Computed values

A surface Si atom (bonded to O and 2 Si, and to C of the adsorbate; 1.4 Å below the adsorbate-free surface's top heavy atom) beside reacted C2H2 (inserted into a surface Si-Si bond) on (2×1)-reconstructed Si(100) surface with one Si–OH and one Si–H per dimer, all Si–OH on the same side of the row (adsorbed at a surface density of 0.85 × 10¹⁴ per cm²) was studied in HSE06 ΔSCF on r2SCAN+rVV10 geometries (remark: the surface is metastable, as it has a lower form; other products may be lower), where its EB(Si 2p3/2) (adsorbate-free surface E_vac = 0, calibrated to one experimental line) equals 104.80 eV and its Si 2p3/2 binding energy shift relative to the substrate peak equals 1.12 eV.

Within r2SCAN, the B_O defect in cubic lanthanum oxide (remark: may be far off, from a poor partition) is found to have a Bader charge of the B atom in charge state -2 of -1.71 e and a Bader charge of the B atom in charge state -3 of -1.94 e.

the IrCl₃* → IrCl₂* + Cl* elementary reaction on Si-terminated IrSi ((011) facet, axes b < a < c) with an I precoverage of 8.3 per nm² (slab area 1.57 × 10⁻¹⁴ cm² per cell) was studied in harmonic transition-state theory on r2SCAN+rVV10//rev-vdW-DF2 (remark: the same calculation in rev-vdW-DF2 missed its lab check on clean surfaces' barriers; the layer rearranges into a higher form than its reference, and a lower one may exist; any barrier to entering the layer is left out; only an estimate, as no saddle converged; may be too fast, as any rise to the separated fragments isn't counted), where its log10 of the reactive uptake coefficient at 300 °C, excluding site blocking by the layer equals 0.0.

Within ωB97M-V//PBE0-D3(BJ), the gas-phase reaction GaH2(CF3) → GaH + CHF3 (remark: not checked against measurements) is found to have a ΔrG (298 K, 1 bar) of -6 kJ/mol and a ΔrG (500 K, 1 bar) of -32 kJ/mol.

Within HSE06, the La_Hf–N_O center in monoclinic hafnium oxide in No. 14 (charge -1, spin 1/2, on the O site with 4 Hf at a mean 2.20 Å, about C1 symmetry, nucleus: O with 3 Hf at 2.05 to 2.15 Å, 2.79 Å from the atom with the most spin) (remark: this charge is never the stable one) is found to have an oxygen-17 hyperfine interaction tensor eigenvalue closest to zero of -3.04 MHz, a ¹⁷O principal hyperfine coupling constant (middle by magnitude) of -3.18 MHz, a largest-magnitude principal value of the ¹⁷O hyperfine tensor of -19.8 MHz and a core spin-polarisation contribution to A_iso(¹⁷O) of 4.42 MHz.

Within r2SCAN+rVV10//rev-vdW-DF2, the reaction OH* → H* + O* on Ru/Si-terminated CsCl-type RuSi(110) precovered with 12.3 Si per nm² (slab area 0.97 × 10⁻¹⁴ cm² per cell) (remark: the same calculation in rev-vdW-DF2 missed its lab check on clean surfaces' barriers) is found to have a forward barrier Ea,fwd, referenced to the adsorbed reactant of 0.80 eV, an Ea,rev (from separately adsorbed products) of 2.22 eV and a ΔETS relative to the clean surface (gas-phase reference for both) of -1.03 eV.

Within PBEsol + Kubo-Greenwood, Co₅₀W₅₀ in the amorphous state (MQ model, initial moments aligned, static atoms) (remark: this method missed its lab check on glasses; a learned potential made the glass) is found to have a residual resistivity of the parallel spin channel taken alone of 250 micro-ohm cm and a spin-resolved residual resistivity, spin antiparallel to the initial moments of 250 micro-ohm cm.

An N atom (in C12H33N4Zr; bonded to H, 2 C and Zr) of reacted Zr(NEtMe)4 (turned into C12H33N4Zr (with H from the slab, on Ga and O)) on a-InGaZnO₄ with OH coverage of 6.9 nm⁻² (adsorbed at a surface density of 0.43 × 10¹⁴ per cm²) was studied in r2SCAN on r2SCAN+rVV10 geometries (remark: one small patch, and a learned potential made the glass; the surface is metastable, as it has a lower form; other products may be lower), where its ground-state q_Bader(N) equals -1.19 e, its atoms-in-molecules (AIM) charge on N with the core vacancy present and its charge counted equals -1.20 e and its core-hole-induced increase in the adsorbate's Bader electron count (overestimates CT) equals 0.10.

the surface reaction HfI₂* + H* ⟶ HfI* + HI* on the Hf/N-terminated HfN(100) slab was studied in rev-vdW-DF2 (remark: this method missed its lab check; freeing the products takes more than this barrier; a reactant or product has no intact minimum), where its ΔE‡ from the separately adsorbed reactants equals 2.99 eV.

Within LDA, polar orthorhombic (Pca21) Hf0.5Zr0.5O2 with Zn on 6.25% of the cation sites and W on 6.25% of the cation sites (stress-free, one quasi-random Hf14Zr14Zn2W2O64 cell, single domain, axis 1 the long one and 3 along the polarization as counted from fluorite) (remark: not checked against measurements) is found to have a stiffness coefficient C11 of 377 GPa, a stiffness coefficient C22 of 381 GPa, a stiffness coefficient C33 of 370 GPa, a stiffness coefficient C23 of 133 GPa, a stiffness coefficient C13 of 120 GPa and a stiffness coefficient C12 of 154 GPa.

An ordered monolayer of the carboxylic acid C9H18O2 (R-COOH → RCOO* + H*, R = octyl, H* on a surface anion) on bare β-Ga2O3(010) was studied in rev-vdW-DF2 (remark: not checked against measurements; the uncoated surface has a lower, rebuilt form; a small difference, which magnifies errors), where its ΔE per added molecule (1.46 → 2.91 molecules/nm², ΔE < 0 favorable) equals -2.3 eV and its ΔE per added molecule (2.91 → 4.37 molecules/nm², ΔE < 0 favorable) equals -2.6 eV.

Ge(110), each top Ge atom capped by one H, after adsorption of 4.4 H nm⁻² (periodic surface cell, 1.36 nm² in area) was studied in rev-vdW-DF2//r2SCAN+rVV10 (remark: a rebuilt layer, which a real surface needn't reach; r2SCAN+rVV10 missed its lab check on level shifts), where its ΔE_vac vs. the unmodified surface (referenced to the potential deep in the slab) equals 0.03 eV.

The band of the Si-O stretch of OH bonded to Si (mixed with the motion of the slab's own bonds; the lower in wavenumber of 2 such; one mode per cell) at the reacting site after the step O-H* + SiH3(NiPr2) → O-SiH3* + HNiPr2 on (101) surface of α-cristobalite SiO₂ with 4.9 Q³ silanols/nm² (computational cell 1.6 nm² in area) was studied in rev-vdW-DF2 (remark: such values missed their lab check in r2SCAN+rVV10; another conformer than in r2SCAN+rVV10; the product may have lower forms), where its band position (harmonic approximation) equals 912 cm-1.

Within RPBE on r2SCAN geometries, lithium diffusion via vacancies in divanadium nitride in No. 162 (V-site substitutional–vacancy pair, vacancy also on the V site) (remark: the same calculation in r2SCAN missed its lab check; a structure wasn't relaxed in its final electronic state) is found to have an activation energy of diffusion at a fixed vacancy concentration of 2.41 eV.

Within r2SCAN+rVV10//rev-vdW-DF2, HCl* → Cl* + H* on NbSi₂(101̄2), Si termination, O precoverage 13.7 nm⁻² (slab area 1.53 × 10⁻¹⁴ cm² per cell) (remark: the same calculation in rev-vdW-DF2 missed its lab check on clean surfaces' barriers; the surface itself rearranges; the layer rearranges into a lower form than its reference; the layer has a lower arrangement that the search missed; counts from the reactant's rearranged layer; the top may be too high, as its layer is in a higher form than the reactant's; may include a further rebuilding of the surface; a lower path, on which other bonds change too, may exist; no saddle, as the path falls straight to the products) is found to have a height of the proposed path's energy maximum above the individually adsorbed products of 2.69 eV.

Within ωB97M-V/SMD//B3LYP-D4 with 12 explicit outer waters, the aqueous protolytic equilibrium [Ce(C₆H₆O₇)(H₂O)₅]²⁺ ⇄ [Ce(C₆H₅O₇)(H₂O)₅]⁺ + H⁺ (ligand, in any protonation state: citrate) (remark: this method missed its lab check; the method's mean absolute error on like measurements is 1.6 log units) is found to have an ionisation constant pKa at 25 °C of -1.2 and a standard Gibbs energy of reaction (ΔrG°) at 25 °C of -7.0 kJ/mol.

Within r2SCAN+rVV10, the etch step (*N)GeF3 + HF(g) → *NH + GeF4(g) (HF breaking the last Ge-N back bond; once the site has reacted with 2 HF; Ge in place of the reacting Si atom; the site also has a dative bond to *NH; the site also has a dative bond to *NH2) on β-Si₃N₄(0001) slab capped with 6.0 NH₂/nm² and 6.0 NH/nm² (simulation box with 1.50 nm² in-plane area) (remark: this method missed its lab check on barriers; a higher saddle may lie on the way; other bonds change too; the reference surface relaxed to a lower form) is found to have an energy barrier from the adsorbed reactants to the transition state of 1.64 eV and a transition-state energy relative to the separated reactants of 0.89 eV.

The B_Si–Mg_Si center in 4H-silicon carbide (4H polytype, charge 0, spin 3/2, on the quasi-cubic site of Si and the quasi-cubic site of Si, about C1 symmetry, nucleus: B with 4 C at 1.67 to 1.77 Å, part of the defect, 1.67 Å from the atom with the most spin) was studied in r2SCAN on HSE06 geometries (remark: the ground state is unsure; in a test radical the isotropic part was over 25% off the all-electron value), where its a_iso(¹¹B) equals -8.26 MHz and its b(¹¹B) (A∥ = a + 2b) equals 0.68 MHz.

Within TASK on r2SCAN geometries, 4H-SiC (P63mc) with a substitutional Be concentration of 1.3×10²¹/cm³ (2.78% of Si lattice sites) (ordered array of neutral impurities on hexagonal (h) sites, 4 nearest-neighbor C, pure host's r2SCAN lattice, local symmetry 3m, spin-orbit coupling neglected) (remark: not checked against measurements; another form is close in energy, and other methods may prefer it) is found to have a magnetic moment per dopant atom of 0.42 μB, an atom-resolved magnetic moment M(Be) of 0.02 μB and a magnetic moment on the atoms neighboring Be of 0.17 μB.

A surface Rh atom (bonded to 9 Rh, and to O of the adsorbate; 0.1 Å above the adsorbate-free surface's top heavy atom; one of 3 alike) beside the adsorbed product of the step OMe* → O* + CH3* (earlier: OMe is adsorbed alone) on clean Rh(111) (adsorbed at a surface density of 1.01 × 10¹⁴ per cm²) was studied in r2SCAN ΔSCF on r2SCAN+rVV10 geometries (remark: the product may have lower forms), where its EB(Rh 3d5/2) (EF = 0, calibrated to one experimental line) equals 307.10 eV, its Rh 3d5/2 binding energy shift relative to the substrate peak equals -0.12 eV, its ΔBE_initial(Rh 3d5/2) vs. substrate peak equals -0.20 eV and its core-hole screening contribution to the Rh 3d5/2 BE shift relative to the substrate signal equals 0.08 eV.

The Ag_Hf defect in ordered Hf₀.₅Zr₀.₅O₂ in No. 7 (total magnetic moment 2 μB for q = +1 and 1 μB for q = 0, metastable configuration at q = 0) was studied in r2SCAN (remark: the same atoms are lower as another defect; the spin is unsure; one charge would lose its carrier to a band; the host itself traps this carrier about as well; this method missed its lab check), where its (+/0) donor level above the valence band equals -0.08 eV and its (+/0) donor level below the conduction band equals 4.55 eV.

Within PBEsol, germanium at the Σ19 (116)[11̄0] symmetric tilt boundary of body-centered cubic Mo (A = 0.61 nm² per solute) (remark: the same calculation in r2SCAN missed its lab check) is found to have a segregation energy at the most stable site, relative to a substitutional site in bulk Mo (negative = favorable segregation) of -1.32 eV.

Cd on Si's site in zinc-blende SiGe in F-43m (an ordered alloy, charge 0, spin 1, about C3v symmetry, nucleus: Ge with 4 Si at 2.40 to 2.41 Å, 3.81 Å from the atom with the most spin, mean of 6 alike) was studied in HSE06 (remark: the ground state is unsure; probably depends on the cell's size; the isotropic part lacks core polarization), where its a_iso(⁷³Ge) equals -2.45 MHz and its ⁷³Ge axial hyperfine parameter b (defined by A∥ = a + 2b) equals -1.09 MHz.

Within r2SCAN, a Ga atom (neighbours O at 1.81, 1.82, 1.83 and 1.86 Å; nearest metal Zn at 2.81 Å; 2.29 Å from the defect) at interstitial H (charge +1; as a hydroxyl; nearest metals Ga at 2.3 Å, Ga at 2.3 Å, Zn at 2.4 Å, Ga at 2.7 Å and Zn at 3.0 Å) in gallium zinc oxide (amorphous, 1 Ga per 1 Zn) (remark: not checked against measurements; a learned potential made the glass; includes a lasting rearrangement of the glass; without the cell's charged background, about 0.2 eV higher per unit of positive charge; with the core hole its sign may differ) is found to have a Ga 1s XPS binding energy shift (initial-state approximation) referenced to the mean of all Ga sites in the defect-free film of -0.18 eV and a Ga 1s binding energy shift without final-state effects, relative to the same atom in the absence of the defect of -0.23 eV.